Compound; System; Method; Remark; Result
α-quartz SiO2(0001) with 9.7 F per nm², after replacing 2.8 O per nm² by 2 F each; reaction O(surface) + 2 HF(g) → 2 F(surface) + H2O(g), 1.44 nm² cell; HSE06//r2SCAN+rVV10; not checked against measurements; "coverage-averaged reaction energy, 0 → this coverage -0.68 eV; average reaction energy from 2.1 per nm² to this coverage -0.73 eV"
baddeleyite-type HfO2; defect pair of a Mg-on-Hf substitution and a S-on-O substitution (MgHf–SO), charge +1, spin 1/2, on the O site with 3 Hf at a mean 2.08 Å, about C1 symmetry; r2SCAN on HSE06 geometries; this charge is never the stable one; "combined contribution of all hafnium atoms to the net spin magnetisation 0.03 electrons; combined contribution of all magnesium atoms to the net spin magnetisation 0.00 electrons; combined contribution of all oxygen atoms to the net spin magnetisation 0.40 electrons; combined contribution of all sulfur atoms to the net spin magnetisation 0.58 electrons"